Computed values

MgSnS₂ (space group P6₃mc, No. 186) by r2SCAN+rVV10 → D_calc 3.458 g/cm^3, nearest-neighbor distance averaged over all atoms 2.511 Å, lattice parameter along the a axis 3.942 Å, unit cell dimension c 14.79 Å, mean bond length between the Mg site and its 4 nearest neighbours 2.442 Å
Ca₃SnS₄ (space group P4/mmm, No. 123), at 6 GPa by HSE06 hybrid DFT → D_calc 3.511 g/cm^3, nearest-neighbor distance averaged over all atoms 2.775 Å, mean distance between the Ca site and its first-shell neighbors 3.074 Å
Ag₂Ni₃Sn₂ (space group R-3m, No. 166) by r2SCAN meta-GGA → D_calc 9.495 g/cm^3, nearest-neighbor distance averaged over all atoms 2.606 Å, lattice parameter along the a axis 4.310 Å, unit cell dimension c 20.52 Å, mean bond length between the Ag site and its 11 nearest neighbours 2.849 Å
TiMo2CN2 (space group I4mm) by r2SCAN meta-GGA → D_calc 7.560 g/cm^3, nearest-neighbor distance averaged over all atoms 2.073 Å, lattice parameter along the a axis 2.991 Å, unit cell dimension c 13.74 Å, mean bond length between the Mo site and its 6 nearest neighbours 2.233 Å
InTaO₄ (space group F-43m, No. 216) by r2SCAN meta-GGA → D_calc 3.387 g/cm^3, nearest-neighbor distance averaged over all atoms 1.867 Å, lattice parameter along the a axis 8.902 Å, mean bond length between the In site and its 4 nearest neighbours 2.017 Å
NaIBr6 (space group R-3) by GGA-PBEsol (remark: doubtful) → D_calc 4.080 g/cm^3, lattice parameter along the a axis 6.821 Å
Cd₄SeTe₃ (space group R-3m, No. 166) by r2SCAN meta-GGA → D_calc 7.057 g/cm^3, nearest-neighbor distance averaged over all atoms 2.975 Å, lattice parameter along the a axis 4.222 Å, unit cell dimension c 41.69 Å, mean bond length between the Cd site and its 6 nearest neighbours 2.994 Å
Ba₂Cd₂Au₄LiZn (space group C222, No. 21) by r2SCAN meta-GGA → D_calc 9.162 g/cm^3, nearest-neighbor distance averaged over all atoms 2.892 Å, lattice parameter along the a axis 6.289 Å, b-axis length 12.47 Å, unit cell dimension c 6.284 Å, mean bond length between the Li site and its 8 nearest neighbours 2.997 Å